Compound  Space group  Functional  Result
Ti₂ON₂  P1, No. 1  HSE  computed Eg^dir 2.06 eV; computed band gap including spin-orbit coupling 2.06 eV
CaSbF₅  C2/c, No. 15  HSE  computed Eg^dir 4.04 eV; computed band gap including spin-orbit coupling 3.99 eV; computed smallest same-k valence-to-conduction gap with SOC 3.99 eV
Y₂MnS₄  Cmc2₁, No. 36  HSE  computed Eg^dir 2.24 eV
Bi₂CdS₄  C2/m, No. 12  HSE  computed Eg^dir 2.14 eV; computed band gap including spin-orbit coupling 1.51 eV; computed smallest same-k valence-to-conduction gap with SOC 1.68 eV